{"compound": "Ni₂AgS₃", "space_group": "P3̄m1, #164", "method": "DFT (r2SCAN)", "nearest neighbours (Ni–S) [Å]": 2.18, "nearest neighbours (Ag–Ni) [Å]": 2.71}